Calculated properties

According to DFT (PBE), Mn substituting for Ta in HfTa2C3 (P-3m1) (1 in 8) has a ΔE_sub of 2.7 eV. According to DFT (PBE), the Sb(P) defect (3-fold site) in MoNiP (P-62m, hexagonal) (sublattice concentration 1/9) has a ΔE_sub of 2.9 eV. According to r2SCAN meta-GGA, the Si(C) defect (next to 2 Mo, 1 Nb and 3 Zr) in Zr2NbMoC4 (P-1, triclinic) (sublattice concentration 1/16) (remark: doubtful: it includes the strain energy of another functional's geometry) has a ΔE_sub of 2.2 eV. At the DFT-LDA level, the Pt(Ni) defect (14-fold site) in Mg3Ni20B6 (Fm-3m, cubic) (sublattice concentration 1/20) (remark: doubtful: it includes the strain energy of another functional's geometry) shows a ΔE_sub of -0.1 eV. According to MACE-MPA-0 (machine-learned potential), Ag substituting for Zn in Mg3ZnO4 (Cmmm) (1 in 4) has a ΔE_sub of 3.2 eV. According to PET-OMAD-S (machine-learned potential), the In(Ge) defect (site 1 of 3) in PdPtGe (P1, triclinic) (sublattice concentration 1/9) has a ΔE_sub of 0.4 eV. At the DFT (PBE) level, the Al(Sn) defect in SnGe2 (P-3m1, trigonal) (sublattice concentration 1/8) shows a ΔE_sub of -0.1 eV. According to SevenNet-l3i5 (machine-learned potential), the O(F) defect in PbFCl (Pmmn, orthorhombic) (1-in-8 doping, with -2% equibiaxial strain parallel to (100)) has a ΔE_sub of 2.9 eV. At the DFT-LDA level, the C(B) defect in cubic boron antimonide (sublattice concentration 1/27) shows a ΔE_sub of 2.6 eV. According to DFT (PBEsol), the Pb(Sb) defect (site 2 of 2) in a sheet of GeSb2SeTe3 (+1% in-plane biaxial strain, 1 in 8 substituted) has a ΔE_sub of -0.1 eV. At the PET-OMat-S (machine-learned potential) level, the Zn(Al) defect (site 1 of 3) in GaAl3O6 (R3, rhombohedral) (sublattice concentration 1/12) shows a ΔE_sub of 5.3 eV. At the DFT (PBEsol) level, the Ni(Au) defect in AuAg3 (P6_3/mmc, hexagonal) (sublattice concentration 1/6) (remark: doubtful) shows a ΔE_sub of 1.0 eV. According to PBE+D3(BJ), the N(C) defect (site 1 of 2) in 4H-silicon carbide (sublattice concentration 1/16) (remark: doubtful: it includes the strain energy of another functional's geometry) has a ΔE_sub of 0.0 eV. According to PW91, the Sb(Si) defect in Co4SiGe3 (R3, rhombohedral) (sublattice concentration 1/4) (remark: doubtful: it includes the strain energy of another functional's geometry) has a ΔE_sub of 1.7 eV. At the DFT (PBEsol) level, the O(N) defect (next to 6 Mo) in Mo3CrN4 (P-6m2, hexagonal) (sublattice concentration 1/16) (remark: doubtful: it includes the strain energy of another functional's geometry) shows a ΔE_sub of -0.4 eV. At the PET-OMAD-S (machine-learned potential) level, Cu substituting for Pd in PtPdSe4 (P21/c) (1 in 4) (remark: doubtful: it includes the strain energy of another functional's geometry) shows a ΔE_sub of 0.7 eV. According to SevenNet-0 (machine-learned potential), the C(As) defect (site 8 of 8) in Sc3B5As8 (Pm, monoclinic) (sublattice concentration 1/16) has a ΔE_sub of 1.0 eV. At the DFT (PBEsol) level, the Pb(Al) defect (site 1 of 2) in InAl2As3 (P3m1, trigonal) (-1% biaxial strain in the (0001) plane (cubic {111}), 1 in 8 substituted) shows a ΔE_sub of 1.8 eV. At the r2SCAN+D3(BJ)-ATM level, the Ga(Cd) defect in CdZnTe2 (R3m, rhombohedral) (sublattice concentration 1/7) (remark: doubtful) shows a ΔE_sub of 1.1 eV. At the PBE+D3(BJ) level, the Bi(Se) defect in TiSnS3Se (P3m1, trigonal) (sublattice concentration 1/4) shows a ΔE_sub of 1.6 eV. At the DFT-LDA level, the Ag(Zn) defect in MgZnO2 (P3m1, trigonal) (sublattice concentration 1/9) (remark: doubtful: it includes the strain energy of another functional's geometry) shows a ΔE_sub of 4.1 eV. At the rev-vdW-DF2 level, the I(Te) defect (site 3 of 3) in W2SeTe3 (P3m1, trigonal) (sublattice concentration 1/12) (remark: doubtful) shows a ΔE_sub of 0.7 eV. According to PET-OMat-S (machine-learned potential), the Zn(Ga) defect in CdInGaSe4 (I-4, tetragonal) (sublattice concentration 1/5) has a ΔE_sub of 0.7 eV. At the SevenNet-l3i5 (machine-learned potential) level, the Sn(Si) defect (site 4 of 4) in Hf2TiMoSi4 (Pm, monoclinic) (sublattice concentration 1/16) shows a ΔE_sub of 2.2 eV. According to DFT (PBE), the I(Se) defect in orthorhombic iron diselenide (sublattice concentration 1/16) has a ΔE_sub of 1.6 eV. At the rVV10 level, the Nb(W) defect (site 2 of 2) in W3MoO12 (Pmm2, orthorhombic) (sublattice concentration 1/6) (remark: doubtful: it includes the strain energy of another functional's geometry) shows a ΔE_sub of 0.5 eV. According to r2SCAN meta-GGA, Mn substituting for Co in CoWP (Pnma) (1 in 8) (remark: doubtful: it includes the strain energy of another functional's geometry) has a ΔE_sub of 0.2 eV. At the SevenNet-l3i5 (machine-learned potential) level, the P(S) defect (3-fold site) in Sr2MgB2S6 (C2/m, monoclinic) (sublattice concentration 1/18) shows a ΔE_sub of 1.4 eV. At the MACE-MPA-0+D3(BJ) (machine-learned potential) level, As substituting for O in Li8S3O (Pm-3m) (1 in 4) shows a ΔE_sub of 3.7 eV. According to AM05, Ge substituting for As in Cu4SbAs (P4mm) (1 in 4) (remark: doubtful: it includes the strain energy of another functional's geometry) has a ΔE_sub of 0.0 eV. At the SevenNet-l3i5 (machine-learned potential) level, the Si(As) defect in BaCu2PAs (I4mm, tetragonal) (sublattice concentration 1/5) shows a ΔE_sub of 0.6 eV. According to SevenNet-0 (machine-learned potential), Ga substituting for Sn in Cu2ZnSnS4 (I-4) (1 in 4) has a ΔE_sub of -0.8 eV.